First-principles data

crystal; system; method; remark; ΔRA relative to the clean boundary [fΩ m²]; RA [fΩ m²]; mean electron reflectance [%]; Landauer conductance per unit area [×10¹⁵ S/m²]
titanium at the Σ5 [001](210) symmetrical tilt grain boundary in fcc copper; Cu-site substitution, solute areal density 7.0 nm⁻²; PBEsol + Landauer transport; "the same calculation in r2SCAN missed its lab check on pure metals' clean boundaries; the solute changed the boundary's structure; may not be converged; the boundary changed form in its last relaxation"; 0.6; 0.739; 46.1; 0.6246
N at the Σ11(113)[1-10] STGB in bcc Mo; interstitial solute, areal density 1.01 nm⁻²; r2SCAN + Landauer transport; "this method missed its lab check on pure metals' clean boundaries; may not be converged"; -0.031; 0.827; 50.2; 0.6076
Co impurity at the hcp Ru (10-11)[1-210] symmetric tilt GB; Ru-site substitution, solute areal density 1.52 nm⁻²; r2SCAN + Landauer transport; "this method missed its lab check on pure metals' clean boundaries; the functionals differ widely on the added resistance; what a magnetic solute adds depends strongly on the functional; the functionals differ on the solute's moment; may not be converged"; 0.044; 0.329; 34.8; 1.059